Computed values

At the HSE06 level, CaLaON (No. 123) shows a calculated bandgap energy of 1.06 eV. At the HSE06 level, Ca2GeS4 (No. 70) shows a calculated bandgap energy of 3.16 eV. According to r²SCAN+U, LiAgCuCl4 (No. 74) has a calculated bandgap energy of 0.65 eV. At the HSE06 level, BaFeCl4 (No. 98) shows a calculated bandgap energy of 3.65 eV.